Computed values

DFT-LDA gives lead replacing thallium (Pb_{Tl}) in ScTlGeBr6 (space group P312) (1-in-6 replacement) (remark: doubtful: it includes the strain energy of another functional's geometry) a substitutional energy of 1.42 eV.